First-principles data

## non-crystalline In-Ga oxide of metal composition In:Ga = 1:2, O atom (bonded to 3 In and 1 Ga; to 2 In and 1 Ga without the defect; 2.40 Å from the defect) at interstitial H (charge -1; as H on metal; nearest metals Ga at 1.8 Å, In at 2.0 Å, In at 2.1 Å, Ga at 3.0 Å and Ga at 3.6 Å)
LAK on r2SCAN geometries results
remark: such values missed their lab check; a learned potential made the glass; usually not the lowest form at this charge
NQCC C_Q for ¹⁷O: 2.43 MHz

## Ni in Fm$\bar{3}$m, freestanding 3-nm-thick (111)-oriented thin film, at 300 K, for charge transport in the [10$\bar{1}$] direction in a slab of 15 atomic planes
r2SCAN on rescaled PBEsol geometries results
remark: not checked against measurements
ballistic conductance per unit width at E − E$_{F}$ = -0.2 eV: 55.8 G₀/nm
ballistic conductance per unit width at E − E$_{F}$ = -0.1 eV: 56.8 G₀/nm
ballistic conductance per unit width at E − E$_{F}$ = +0.1 eV: 60.9 G₀/nm
ballistic conductance per unit width at E − E$_{F}$ = +0.2 eV: 60.3 G₀/nm

## the aqueous oxidation of the Ge-Ge bond of GeH(GeH3)(OH)-GeH3 (a cluster model of germanium) by H2O2 with HF, 3 further explicit waters, etchant at 1 mol/L, its parts already together, multistep oxidation
PBE0-D3(BJ)/SMD//B3LYP-D4 results
remark: this method missed its lab check
Gibbs energy change ΔG for forming the prereaction complex from the separated reactants at 25 °C: 11.1 kJ mol⁻¹
ΔG of the adduct intermediate with respect to the separate reactants at 25 °C: 25.7 kJ mol⁻¹
Gibbs free energy of TS2 (Ge–O formation, Ge–Ge and O–O cleavage, H transfer) relative to the separated reactants at 25 °C: 123.2 kJ mol⁻¹
ΔG(separated reactants → product complex) at 25 °C: -350.7 kJ mol⁻¹

## GaAs, S$_{\mathrm{i}}$, lowest-energy state along the hop path
HSE06 results
remark: the same calculation in r2SCAN missed its lab check
P$_{min}$ (q = 0), lowest principal value of the elastic dipole tensor P$_{ij}$ (P > 0 for expansion): 4.2 eV
middle principal value of the elastic dipole tensor P$_{ij}$ at q = 0 (positive = expands the crystal): 6.2 eV
highest principal component of the elastic dipole tensor, P$_{max}$ (charge state 0, positive for expansion of the host): 20.8 eV

## Mo in Im$\bar{3}$m, ordered alloy with iron at a site fraction x = 1/16 on the molybdenum sublattice, Mo$_{15}$Fe (Pm-3m), neutral cell, [100] uniaxial tension with lateral and shear stresses relaxed
r2SCAN results
strain energy at 12.5% tensile strain: 203.2 meV atom⁻¹
strain energy at 13.8% tensile strain: 234.3 meV atom⁻¹
strain energy at 15% tensile strain: 264.2 meV atom⁻¹

## clean amorphous Al$_{2}$O$_{3}$, surface Al atom (bonded to 3 O, and to 2 O of the adsorbate; 0.5 Å below the adsorbate-free surface's top heavy atom) beside reacted acetylacetone (enol) (split into C5H7O2 (on Al) and H (on O)), at a coverage of 0.90/nm²
r2SCAN on r2SCAN+rVV10 geometries results
remark: one small patch, and a learned potential made the glass; other products may be lower
Q$_{Bader}$ of Al (ground state): 2.51 e
Bader charge on core-ionised Al, counting the hole's positive charge: 2.99 e

## SnSSe on SnS$_{2}$ with the S plane at the interface (S-Sn-Se upward), sliding from AbC AbC to AbC BcA stacking, stacking listed bottom to top, anions in uppercase, layers strained to a common in-plane lattice constant
rev-vdW-DF2 results
remark: not checked against measurements
in-plane lattice constant: 3.715 Å
shift in the vacuum electrostatic potential step, Δ(V$_{above}$ − V$_{below}$): -0.7 mV
switchable out-of-plane polarization P_2D (half the absolute change in dipole per area): 0.003 pC/m

## monoclinic HfO$_{2}$, Si$_{\mathrm{Hf}}$-Ti$_{\mathrm{Hf}}$ associate, charge -1, spin 1/2, about C1 symmetry, nucleus: Hf with 7 O at 2.06 to 2.24 Å, 3.34 Å from the atom with the most spin
PBEsol on HSE06 geometries results
remark: hardly checked against measurements for such a metal; the isotropic part lacks core polarization
Hf-177 isotropic HFCC: 7.26 MHz
dipolar ¹⁷⁷Hf hyperfine coupling constant T (A∥ = a$_{iso}$ + 2T): -0.20 MHz

## AlN(10-10), with one OH on each top Al and one H on each top N, C atom (bonded to 3 H and In; one of 3 alike) of intact adsorbed InMe3, coverage 1.08 per nm²
r2SCAN ΔSCF on r2SCAN+rVV10 geometries results
remark: not checked against measurements; the surface is metastable, as it has a lower form
ΔE$_{B}$(C 1s) relative to gas-phase TMIn (C bound to 3 H and In): -1.46 eV
initial-state part of the C 1s shift relative to C bonded to 3 H and In in gaseous InMe3: -0.45 eV
final-state (screening) part of the C 1s shift relative to C bonded to 3 H and In in gaseous InMe3: -1.01 eV

## GaN, P$_{\mathrm{N}}$-Ga$_{\mathrm{i}}$ associate, total spin moment of 1 μB in the +2 charge state and 0 μB in the +1 charge state
HISS + one-dimensional multiphonon theory with HSE06 coupling results
remark: one charge is never the lowest (negative U); depends on where the coupling is taken; such values missed their lab check badly, and real capture can be far faster
hole capture cross-section σ$_{p}$ at 300 K via direct multiphonon emission, defect charge q = +1 before capture: 2.7e-22 cm²

## amorphous indium gallium zinc oxide with an atomic ratio of In:Ga:Zn = 2:3:1, In atom (with a share of the trapped electrons; neighbours O at 2.12, 2.19, 2.32 and 2.59 Å; nearest metal Ga at 2.76 Å; 2.91 Å from the defect) at interstitial H (charge -1; as a hydroxyl; nearest metals In at 2.6 Å, In at 2.7 Å, In at 2.7 Å, In at 2.8 Å and In at 2.9 Å)
r2SCAN ΔSCF results
remark: not checked against measurements; a learned potential made the glass; it may ionize in a larger cell; metals trap two of the electrons, and in HSE06 such forms are almost never as stable as charge +1; includes a lasting rearrangement of the glass; without the cell's charged background, about 0.2 eV higher per unit of positive charge
indium 3d core-level binding energy minus its mean value in the film without defects: -0.62 eV

## transition state for the gas-phase protolysis reaction Rh(CH$_{2}$CHCH$_{2}$)(CO)$_{2}$ + CH$_{3}$CH$_{2}$OH → Rh(CH$_{3}$CH$_{2}$O)(CO)$_{2}$ + CH$_{3}$CHCH$_{2}$, singlet pathway
ωB97X-D3(BJ) results
length of the Rh-C bond being cleaved: 2.26 Å
Mayer bond order (MBO) of the Rh–C bond being broken: 0.65
length of the H-O bond being cleaved: 1.27 Å
Mayer bond order (MBO) of the H–O bond being broken: 0.35
length of the developing rhodium–oxygen bond: 2.03 Å
MBO(Rh···O) for the bond being formed: 0.40

## amorphous indium gallium zinc oxide with an atomic ratio of In:Ga:Zn = 1:2:1, Zn atom (bonded to 4 O; 3.80 Å from the defect) at an O vacancy holding one H (charge -1; as H on metal; the missing O was bonded to 1 In, 1 Ga and 1 Zn; nearest metals Ga at 1.6 Å, Zn at 1.7 Å, In at 2.5 Å, Zn at 3.2 Å and Ga at 3.2 Å)
HSE06 on r2SCAN geometries results
remark: such values missed their lab check; a learned potential made the glass; metals trap two of the electrons, and in HSE06 such forms are almost never as stable as charge +1; the sign means little, as η is near 1
⁶⁷Zn C_Q: 31.3 MHz

## adsorbate-free InAs(110), reaction SiH3(NiPr2) → SiH3* + NiPr2* (dissociative adsorption), 1.57 nm² simulation cell
transition-state theory on HSE06-D3(BJ)//r2SCAN+rVV10 results
remark: r2SCAN+rVV10 missed its lab check on barriers; a lower path may exist
log10 of the rate coefficient in s⁻¹ for crossing the barrier out of the adsorbed state at 100 °C: -6.2
log10 of the rate coefficient in s⁻¹ for crossing the barrier out of the adsorbed state at 200 °C: -2.3
log10 of the rate coefficient in s⁻¹ for crossing the barrier out of the adsorbed state at 300 °C: 0.3
log10 of the rate coefficient in s⁻¹ for crossing the barrier out of the adsorbed state at 400 °C: 2.0

## silicon (100) surface in the 2×1 reconstruction with one hydrogen atom at each end of every dimer, etch step (*Si)2(*SiH)SiH + H(g) → (*Si)2SiH2 + *SiH• (H• breaking the Si-Si dimer bond; biaxially strained by +2%), lateral cell size: 1.23 nm²
r2SCAN+rVV10 results
final-state length of the newly formed Si–H bond: 1.50 Å

## otherwise H-terminated Ge(110), gain peak (mostly the antisymmetric B-H stretch of BH2 bonded to two Ge) in the infrared difference spectrum (after less before, reacting groups only, field normal to the surface, 20 cm-1 line width) of the step B2H6(g) → BH3* + BH3(g) (at two bonded surface atoms (bare Ge and bare Ge)), slab model with a cell area of 1.4 nm²
r2SCAN+rVV10 results
remark: the product may have lower forms
harmonic frequency: 2653 cm-1